Calculated properties

carbon (Fd-3m), substitutional lithium impurity, net spin 1 μB at charge -2 and 0 μB at charge -3 | HSE06 (remark: an unsure charge correction; such energies were too low in their lab check) | vertical optical emission energy, conduction band to defect, charge -2 before capture: 0.73 eV | E_abs for electron photoemission to the conduction band from q = -3 (vertical): 1.18 eV | E_em^vert (h⁺ capture, initial q = -3): 4.11 eV | vertical photoionisation energy for hole release from charge state -2: 4.56 eV
amorphous oxide with a metal composition of In:Ga:Zn = 1:3:2, Zn atom (bonded to 5 O; to 4 O without the defect; 2.35 Å from the defect) at interstitial H (charge -1; as a hydroxyl; nearest metals Zn at 2.4 Å, Zn at 2.4 Å, Zn at 2.4 Å, Ga at 2.6 Å and In at 2.7 Å) | r²SCAN (remark: such values missed their lab check; a learned potential made the glass; metals trap two of the electrons, and in HSE06 such forms are almost never as stable as charge +1; includes a lasting rearrangement of the glass) | QCC C_Q for Zn-67: -21.1 MHz | EFG asymmetry parameter η: 0.87
polar orthorhombic (Pca21) HfO2 with Sr on 3.12% of the cation sites and Nb on 6.25% of the cation sites, stress-free, one quasi-random Hf29Nb2SrO64 cell, uniform polarization reversal with oxygen crossing the cation planes, through Pbcm | HSE06 on r²SCAN+rVV10 geometries (remark: not checked against measurements) | switching barrier E_b: 181.0 meV per formula unit
c-boron nitride, beryllium at the boron position complexed with a nitrogen-site vacancy, charge +2, atom: B with 3 N at 1.46 to 1.47 Å, 1.9 Å from the defect | r²SCAN ΔSCF (remark: such values missed their lab check, which had only other elements) | ΔE_B(B 1s) relative to the perfect crystal: 1.81 eV | initial-state component of the boron 1s XPS chemical shift, referenced to the defect-free host: 2.09 eV | core-hole screening component of the boron 1s XPS chemical shift vs. the defect-free crystal: -0.28 eV
purple gold (Fm-3m), titanium diffusion by exchange with a vacancy, on Al's site, paired with a vacancy of Al | r²SCAN (remark: this method missed its lab check) | activation energy for diffusion with a frozen-in vacancy concentration: 1.15 eV
homogeneous gas-phase protolytic reaction between MoO(OH)3Cl and H2O producing MoO(OH)4 and HCl | PBE0-D3(BJ)//ωB97X-D3(BJ) (remark: the same calculation in ωB97M-V missed its lab check on transition metals' reaction enthalpies) | 298 K reaction enthalpy: 37.6 kJ mol⁻¹
hydroxylated monoclinic ZrO2(-111), with 4.5 bridging OH per nm², surface Zr atom (bonded to 6 O, and to O of the adsorbate; 1.3 Å below the adsorbate-free surface's top heavy atom) beside intact adsorbed H2O, coverage 0.75 per nm² | r²SCAN+rVV10 (remark: a bond of the surface opens) | minimum bond distance r_min(Zr–O): 2.05 Å | longest Zr-O bond distance: 2.26 Å | length of the Zr-O bond to the adsorbed species: 2.26 Å
Ta(CH3O)4(NH2)* → Ta(CH3O)3(NH2)* + CH3O* on TaN(10-11) (ε phase, N-term.) | r²SCAN+rVV10//rev-vdW-DF2 (remark: this method puts whole depositions too far uphill; a bond is so stretched that an adsorbate may be little more than its pieces) | ΔE_rxn (species adsorbed separately): -1.36 eV
gas-phase ion-pair formation e⁻ + SbCl3(PMe3) → SbCl2(PMe3)⁺ + Cl⁻ + e⁻ | PBE0-D3(BJ)//ωB97X-D3(BJ) (remark: not checked against measurements) | thermochemical threshold at 0 K: 5.66 eV
GaAlSb2 (P-4m2), O on Sb's site, an ordered alloy | r²SCAN+rVV10 with HSE06 band edges (remark: this method missed its lab check) | maximum stable charge state: 1 e | lower limit of the stable charge states: -1 e
GaN:P (wurtzite, 2.08% of anion sites substituted), stress-free, Ga48PN47 cell, single domain | r²SCAN+rVV10 (remark: this method missed its lab check) | d33 piezoelectric coefficient: 2.6 pm/V | d31 piezoelectric coefficient: -1.4 pm/V | d15 piezoelectric coefficient: -3.1 pm/V | effective piezoelectric coefficient d33,f of a clamped film along c: 1.90 pm/V
zirconium boride (P6/mmm), lanthanum diffusion by exchange with a vacancy, on Zr's site, paired with a vacancy of Zr | r²SCAN | q_Bader(La) at the transition state: 1.26 e | transition-state lanthanum magnetic moment: 0 μ_B | relaxation volume at the saddle point: 14.1 Å³ | minimum La-B distance at the transition state: 2.61 Å | minimum La-Zr distance at the transition state: 3.12 Å
bare Al(111) slab, C atom (in C2H6Al; bonded to 3 H and Al; one of 2 alike) of the adsorbed product of the step AlHMe2 → AlMe2* + H*, coverage 0.91 per nm² | PBEsol ΔSCF on r²SCAN+rVV10 geometries (remark: its lab check passed, but had no case like this; the product may have lower forms) | BE(C 1s) relative to the Fermi edge with single-line experimental calibration: 283.43 eV
180°-rotated stack of monolayer MgBr2 on monolayer ZrSe2 with AbC CbA registry, sites lettered from the bottom, anions in capitals, strained to a common lattice | LDA (remark: not checked against measurements) | E − E(AbC AcB): 55.56 meV per unit cell | perpendicular distance between facing atomic planes of neighbouring layers: 3.650 Å | ΔV (top vacuum − bottom vacuum): 153.1 mV
4H-carborundum (P6_3mc), scandium at the silicon position, 4H polytype, charge -1, on the Si site with 4 C at 1.88 to 1.89 Å, atom: Si with 4 C at 1.82 to 1.90 Å, 3.1 Å from the defect | r²SCAN | ground-state Bader charge of Si: 2.75 e | shift in the QTAIM atomic charge of Si from its value in the defect-free crystal: 0.01 e
the reaction Ru(tmm)(CO)3* → Ru(CO)3* + tmm* on Ru(0001), tmm: trimethylenemethane | harmonic transition-state theory on r²SCAN+rVV10//rev-vdW-DF2 (remark: the same calculation in rev-vdW-DF2 missed its lab check on barriers; a ligand is bound by another atom than usual; DFT didn't follow the whole path) | common logarithm of the rate constant of the back reaction in s⁻¹ per site, at 300 °C and unit coverages: -0.6
a-SiO2 (4.1 OH/nm²), band of the twist of CH2 bonded to C and N (mixed with the rock of CH3 bonded to C; the lower in wavenumber of 2 such; one mode per cell) at the reacting site before the step (O)2Hf(NEtMe)2* + H2O → (O)2Hf(NEtMe)(OH)* + HNEtMe (earlier: Hf(NEtMe)4 binds at O-H and loses NEtMe as HNEtMe, then the grafted group loses NEtMe as HNEtMe to another O-H), 1.5 nm² cell | rev-vdW-DF2 (remark: such values missed their lab check in r2SCAN+rVV10; one small patch, and a learned potential made the glass) | harmonic wavenumber: 1247 cm-1
interstitially incorporated Mo in amorphous Sc2O3, charge +6, Fermi level at mid-gap, mean over cells' lowest sites | DD-PBE0 on r²SCAN geometries (remark: not checked against measurements; a learned potential made the glass) | formation energy with μ_Mo set to the energy of an isolated Mo atom: -4.90 eV
gas-phase dissociative electron attachment e⁻ + Ge(OH)(iPr-amd) → Ge(iPr-amd)⁻ (rearranged) + OH, iPr-amd: N,N'-diisopropylacetamidinato | B2GP-PLYP-D3(BJ)//ωB97X-D3(BJ) (remark: not checked against measurements) | thermochemical threshold at 0 K: 4.01 eV
hydroxylated (-111) face of monoclinic-phase HfO2 bearing 2.3 terminal and 2.3 bridging OH groups per square nanometer, surface O atom (bonded to Hf, and to Al of the adsorbate; 0.1 Å above the adsorbate-free surface's top heavy atom) beside the adsorbed product of the step O-H* + O-AlMe(OiPr)* → (O)2Al(OiPr)* + CH4 (earlier: AlMe2(OiPr) monomer binds at O-H and loses Me as CH4), coverage 0.76 per nm² | r²SCAN+rVV10 (remark: the product may have lower forms) | O–Hf bond length: 2.01 Å | length of the O-Al bond to the adsorbed species: 1.69 Å
amorphous-phase Ga2O3, O atom (bonded to 3 Ga; 2.62 Å from the defect) at an O vacancy holding one H (charge -1; as H on metal; the missing O was bonded to 3 Ga; nearest metals Ga at 1.5 Å, Ga at 1.7 Å, Ga at 2.0 Å, Ga at 3.1 Å and Ga at 3.3 Å) | r²SCAN (remark: such values missed their lab check; a learned potential made the glass; metals trap two of the electrons) | NQCC C_Q for ¹⁷O: 6.46 MHz | EFG asymmetry parameter η: 0.23
adsorbed F adatom on a free-standing single puckered layer of SnSe | rev-vdW-DF2 (remark: its spin or shape changed in this method; such values missed their lab check) | transition level ε(+1/−1) measured from the VBM: 0.10 eV | transition level ε(+1/−1) measured down from the CBM: 0.91 eV | ε(+1/-1) vs. vacuum: -4.43 eV
hafnon (hafnium orthosilicate), lanthanum at the hafnium position, charge 0, spin 1/2, about C1 symmetry, nucleus: Hf with 8 O at 2.03 to 2.30 Å, 2.09 Å from the atom with the most spin | HSE06 (remark: the defect's images may have set the spin's place; the isotropic part lacks core polarization) | smallest-magnitude principal value of the ¹⁷⁷Hf hyperfine tensor: -16.7 MHz | ¹⁷⁷Hf HFC principal value A_ii (second largest in magnitude): -17.6 MHz | largest-magnitude principal value of the ¹⁷⁷Hf hyperfine tensor: -18.9 MHz
amorphous In-Ga oxide (In:Ga = 1:5), O atom (bonded to 1 In and 2 Ga; 3.07 Å from the defect) at interstitial H (charge +1; as a hydroxyl; nearest metals Ga at 2.4 Å, Ga at 2.5 Å, Ga at 2.6 Å, Ga at 3.0 Å and Ga at 3.4 Å) | LAK on r²SCAN geometries (remark: such values missed their lab check; a learned potential made the glass) | NQCC C_Q for ¹⁷O: 5.71 MHz